r2SCAN+U run on CaCo3V4O12 in P1, No. 1 finished: E_f(V_O) at the surface = 2.82 eV